DFT results

Au1 Ce1 Ge1 (P6₃mc); MACE-MPA-0 (machine-learned potential); energy of formation: -0.7 eV per atom
NiSi (nickel monosilicide) (Pmmn); HSE06; density of states within about 0.4 eV of the Fermi level: 0.202 states/eV per atom